PBEsol gives W₂Ru₃Al (P4/mmm) a ρ0λ along c of 12.68 10⁻¹⁶ Ω m². HISS predicts that PdPt3Ag4 (C222) has a near-Fermi-level density of states (DOS, window half-width ≈ 0.4 eV) of 0.372 states/eV per atom and an E_mix (ref. PdAg and PtAg, both I41/amd) of -1.736 meV atom⁻¹.